Simulation summary

CdI2-type HfS2 | r2SCAN+rVV10 (remark: no self-trapped carrier was found) | energy gain upon hole self-trapping: 0.00 eV
GeSiSe3 (space group C2/m) | HSE06+D3 | magnetic moment: 0.00 μB/atom